DFT results

Formula; System; Functional; Remark; Transition level below conduction band (+2/0, between each charge's most stable site) [eV]
low-density a-InGaZnO4 containing one V_O, ρ = 5.24 g cm⁻³; sample #4, 168 atoms; DFT-HSE06; "a learned potential made the glass; not checked against measurements; the RPA puts such levels lower in energy"; -0.16